Calculated properties

According to DFT (r2SCAN), near-interface W_Ga plus H in an a-Al2O3/a-InGa3Zn2O8 stack (6.4 Å into the amorphous InGa3Zn2O8 from interface 1) (remark: one site in one model; includes a wider rearrangement of the stack; an unsure charge correction; not checked against measurements) has an energy of reaction for passivation, atoms referenced to H2 molecules, Fermi energy at midgap of a-InGa3Zn2O8 (negative = exothermic) of -1.81 eV.

At the r2SCAN+rVV10 level, the reaction Ga-O + CH3OH → Ga-OCH3 + H-O of one molecule with one Ga-O bond in amorphous InGaZnO4 (at one 1.91 Å bond picked for a low transition state, with the attacked Ga bonded to 5 O, and the leaving O to 2 Ga and 1 In at angles of 104° and 105° to the bond) (remark: not checked against measurements; a learned potential made the glass; other bonds change too; the search is unsure in glasses with a metal) shows an energy of the pre-reaction complex relative to the gas-phase molecule and the bare glass of 0.36 eV.

At the PBEsol on HSE06 geometries level, Ag on C's site in C (Fd-3m) (charge +2, spin 1/2, about C3v symmetry, nucleus: C with 4 C at 1.49 to 1.56 Å and 1 Ag at 2.53 Å, 1.49 Å from the atom with the most spin, mean of 3 alike) shows an A_iso(¹³C) of -13.7 MHz, a dipolar ¹³C hyperfine coupling constant T (A∥ = a_iso + 2T) of 1.86 MHz and a site spin magnetisation (Voronoi-cell integration) of 0.011 electrons.

According to PBEsol on HSE06 geometries, a La-for-Hf substitution paired with an Y-for-Zr substitution in ordered Hf0.5Zr0.5O2 (Pc) (polar orthorhombic phase, Hf and Zr in alternate (001) planes, charge -1, spin 1/2, about C1 symmetry, nucleus: Zr with 7 O at 2.04 to 2.22 Å, 3.19 Å from the atom with the most spin) (remark: this charge is never the stable one; the defect's images may have set the spin's place; the isotropic part lacks core polarization) has a b(⁹¹Zr) (axial hf coupling, A∥ = a + 2b) of -0.34 MHz.

According to rev-vdW-DF2, the band of the antisymmetric Hf-Cl stretch of Cl bonded to Hf (one mode per cell) at the reacting site after the step O-H* + HfCl4 → O-HfCl3* + HCl on amorphous SiO2 surface with 4.1 OH groups per nm² (1.5 nm² cell) (remark: one small patch, and a learned potential made the glass; the product may have lower forms) has an average bond length for the stretching mode of 2.396 Å.

At the hybrid DFT (HSE06) level, a Si-for-Zr substitution paired with the O vacancy in baddeleyite (ZrO2) (charge -1, spin 1/2, on the O site with 3 Zr at a mean 2.09 Å, about C1 symmetry, nucleus: O with 1 Si at 1.69 Å and 2 Zr at 2.10 to 2.22 Å, 1.69 Å from the atom with the most spin) shows a ¹⁷O A_iso of -27.3 MHz, an A_dip(¹⁷O) (A∥ = A_iso + 2A_dip) of -6.11 MHz, an e²qQ/h for ¹⁷O of -2.95 MHz, an EFG asymmetry parameter η of 0.69, a site spin magnetisation (Voronoi-cell integration) of 0.038 electrons and a s-orbital spin population in the atom's PAW sphere of 0.003 electrons.

At the PBEsol (partly with r2SCAN force constants) + T-matrix and Boltzmann transport level, a Cd-for-Si substitution in beta-Si3N4 (charge -2, no free-carrier scattering, 1e20 defects/cm³, averaged over directions) (remark: the same calculation in r2SCAN missed its lab check on dopants that give free carriers; the defect's scattering is probably a little low; this method makes the pure crystal's conductivity far too high) shows a κL (300 K, defect IFC perturbation only) of 61.6 W/m-K.

At the r2SCAN+rVV10 level, tetragonal HfO2:Ba,Nb (P42/nmc, 6.25% Ba and 12.5% Nb relative to all cations) (stress-free, one quasi-random Hf26Nb4Ba2O64 cell) (remark: this method missed its lab check; the tetragonal cell is distorted, and is tetragonal only on average; the cell is held, and may deform if free) shows a ⟨ε^S⟩, static relative permittivity of 29.7, a smallest principal static relative permittivity, strain-clamped of 18.2, an intermediate principal static dielectric constant (strain-clamped) of 32.7 and a largest principal static εr at constant strain of 38.2.